SiH(CH₃)₃* → Si(CH₃)₃* + H* on Ru(0001) precovered with 9.8 O/nm², A = 1.02 nm² | rev-vdW-DF2 (remark: this method missed its lab check on clean surfaces' barriers; the clean surface's value is doubtful; it binds differently on the clean surface) | transition-state destabilization relative to the clean surface, both energies referenced to the gas (positive = less stable) -0.81 eV
reaction CoCp(CO)2* → Co(cyclo[CCHCHCHCH])(CO)2* + H* on Si-terminated CoSi2(111) precovered with 3.4 (Cp) per nm², A = 1.49 nm² | r²SCAN+rVV10//rev-vdW-DF2 (remark: the same calculation in rev-vdW-DF2 missed its lab check on clean surfaces' barriers; the barrier may be far too high, as the path may not begin at the reactant's lowest pose; the surface itself rearranges; the layer rearranges into a higher form than its reference, and a lower one may exist; the search may have missed a lower arrangement of the layer; it binds differently on the clean surface) | transition-state destabilization relative to the clean surface, both energies referenced to the gas (positive = less stable) 2.05 eV
the reaction SiH3Cl* → SiH2Cl* + H* on Co/Si-terminated CoSi(100) precovered with 1.3 iPr-amd per nm², 1.56 nm² cell, iPr-amd: N,N'-diisopropylacetamidinate | r²SCAN+rVV10//rev-vdW-DF2 (remark: the same calculation in rev-vdW-DF2 missed its lab check on clean surfaces' barriers; the slab's lower magnetic state isn't used; the clean surface's value is doubtful; the clean surface's cell may differ in width) | transition-state destabilization relative to the clean surface, both energies referenced to the gas (positive = less stable) -0.18 eV
dissociation RuCl₄* → RuCl₃* + Cl* on the mixed Ru/Si-terminated RuSi(110) surface (CsCl structure) precovered with 4.1 N(CH₃)₂ per nm², A = 0.97 nm² | optB88-vdW//rev-vdW-DF2 (remark: the same calculation in rev-vdW-DF2 missed its lab check on clean surfaces' barriers; the saddle has no imaginary mode on a rigid slab; the surface itself rearranges; the layer rearranges into a higher form than its reference, and a lower one may exist) | transition-state destabilization relative to the clean surface, both energies referenced to the gas (positive = less stable) 2.57 eV
reaction MoHCp(CO)3* → MoH(CO)3* + (Cp)* on Mo(110) precovered with 11.4 O per nm², A = 1.75 nm² | rev-vdW-DF2 (remark: this method missed its lab check on clean surfaces' barriers; the layer has a lower arrangement that the search missed; the barrier may be far too high, as the path may not begin at the reactant's lowest pose; the layer rearranges into a higher form than its reference, and a lower one may exist; DFT didn't follow the whole path; the clean surface's value is doubtful) | transition-state destabilization relative to the clean surface, both energies referenced to the gas (positive = less stable) 4.35 eV
the reaction SiH3Cl* → SiH2Cl* + H* on Si-terminated tetragonal MoSi2(112) precovered with 3.6 (Cp) per nm², 1.65 nm² cell | rev-vdW-DF2 (remark: this method missed its lab check on clean surfaces' barriers; the layer rearranges into a higher form than its reference, and a lower one may exist; the search may have missed a lower arrangement of the layer; the clean surface's cell may differ in width; it binds differently on the clean surface) | transition-state destabilization relative to the clean surface, both energies referenced to the gas (positive = less stable) 0.58 eV
surface reaction TiCl₄* → TiCl₃* + Cl* on the silicon-terminated (111) face of C54-phase TiSi₂ at an initial CH₃ coverage of 8.8 per nm², A = 1.36 nm² | RPBE//rev-vdW-DF2 (remark: the surface itself rearranges; may include a further rebuilding of the surface; it binds differently on the clean surface) | transition-state destabilization relative to the clean surface, both energies referenced to the gas (positive = less stable) 1.95 eV
reaction Ir(acac)(CO)2* + O* → Ir(acac)(CO)* + CO2* on Ir(111) precovered with 7.4 O per nm², 1.61 nm² cell, acac: acetylacetonate | optB88-vdW//rev-vdW-DF2 (remark: the same calculation in rev-vdW-DF2 missed its lab check on clean surfaces' barriers; the clean surface's value is doubtful; the barrier may be too low, as DFT didn't follow the whole path; the clean surface's cell may differ in width) | transition-state destabilization relative to the clean surface, both energies referenced to the gas (positive = less stable) 1.91 eV
the reaction Ru(acac)2(CO)2* → Ru(acac)(CO)2* + acac* on Al-terminated RuAl(100) precovered with 1.9 CH3CH(CH2)CH3 per nm², 1.61 nm² cell, acac: acetylacetonate | r²SCAN+rVV10//rev-vdW-DF2 (remark: the same calculation in rev-vdW-DF2 missed its lab check on clean surfaces' barriers; the clean surface was searched harder than the layer) | transition-state destabilization relative to the clean surface, both energies referenced to the gas (positive = less stable) -0.77 eV
reaction Rh(C2H4)2(acac)* → Rh(CH3C(O)CHC(CH2)O)(C2H4)2* + H* on Rh(211) precovered with 11.2 H per nm², 1.78 nm² cell, acac: acetylacetonate | rev-vdW-DF2 (remark: this method missed its lab check on clean surfaces' barriers; it binds differently on the clean surface) | transition-state destabilization relative to the clean surface, both energies referenced to the gas (positive = less stable) 0.82 eV
CuAl₂(001) surface reaction AlI₃* → AlI₂* + I* (θ phase, Al-terminated slab, 8.2 at./nm² of preadsorbed Cl), A = 1.46 nm² | rev-vdW-DF2 (remark: this method missed its lab check on clean surfaces' barriers; the surface itself rearranges; the layer rearranges into a higher form than its reference, and a lower one may exist; it binds differently on the clean surface; the clean surface's value is doubtful) | transition-state destabilization relative to the clean surface, both energies referenced to the gas (positive = less stable) 1.97 eV
decomposition of SiH₃CH₃* to SiH₂CH₃* + H* over silicon-terminated Mo₃Si(110) with preadsorbed oxygen (17.0 atoms/nm²), A = 1.35 nm² | rev-vdW-DF2 (remark: this method missed its lab check on clean surfaces' barriers; the layer has a lower arrangement that the search missed; the surface itself rearranges; counts from the reactant's rearranged layer; the top may be too high, as its layer is in a higher form than the reactant's; the search may have missed a lower arrangement of the layer; may include a further rebuilding of the surface; it binds differently on the clean surface) | transition-state destabilization relative to the clean surface, both energies referenced to the gas (positive = less stable) 1.50 eV